Simulation summary

According to G0W0 from HSE06 with spin-orbit coupling, antiperovskite SnSr3O (Pm-3m, cubic) has an inversion energy by G0W0 (negative if inverted) of 0.24 eV, a margin of the class by G0W0 of 0.24 eV and a lasting inversion energy by G0W0 of 0.24 eV. At the r2SCAN meta-GGA level, PdSc3H4 (P4/mmm, tetragonal) shows a volume of 11.2 Å³/atom. At the r²SCAN+rVV10 level, VTi2TeSe4 (P6_3/mmc, hexagonal) shows a volume of 21.7 Å³/atom. At the r²SCAN+U+rVV10 level, layered lithium chromium oxide (R-3m, rhombohedral) shows a density of 4.37 g/cm³ and an energy above competing phases of -141 meV/atom. According to r²SCAN+rVV10, SnPtIrSiSb (P2_1, monoclinic) has a density of 11.32 g/cm³, an energy above competing phases of 56 meV/atom, a cohesive energy of 5.49 eV/atom and a states at Fermi level of 0.40 per eV per atom. At the HSE06 hybrid DFT level, LiCa2Mn2P3 (Cmcm) shows a calculated least direct gap of 1.53 eV, a density of 3.01 g/cm³ and an energy above competing phases of 83 meV/atom. According to r2SCAN meta-GGA, Mo2ThRa4O12 (R-3m, rhombohedral) has a magnetic moment of 0.00 μB/atom. According to G0W0 from r²SCAN, before the exciton, C6ON4Se4 (Cm, monoclinic) has a calculated band gap by G0W0, before the exciton of 1.96 eV. According to r²SCAN+U, Fe17Cs13O32 (I-4, tetragonal) has a largest atomic moment of 3.88 μB, a magnetisation of 0.05 T and a lead of parallel spins over the best other order of -325 meV per magnetic atom. According to r2SCAN meta-GGA, Pd6LaSi3 (Pnma, orthorhombic) has a volume of 16.8 Å³/atom. According to r²SCAN+rVV10, MnSi2Bi (Cmcm, orthorhombic) has a volume of 17.9 Å³/atom. According to r²SCANh, AlGaO3 (R32, rhombohedral) has a formation energy of -2.71 eV/atom. At the r²SCAN+rVV10 level, CuPCl (C2/m, monoclinic) shows a magnetic moment of 0.00 μB/atom. According to r²SCAN+rVV10, a Zr2CI2(0001) slab (R-3m, rhombohedral) has a work function of 3.80 eV. According to r²SCAN+rVV10, InSbTe (R-3m, rhombohedral) has a shear modulus of 14 GPa and a Young's modulus of 35 GPa. According to G0W0 from r²SCAN, CaPbO3 (Pnma) has a calculated excess of the least direct gap over the band gap by G0W0, before the exciton of 0.00 eV.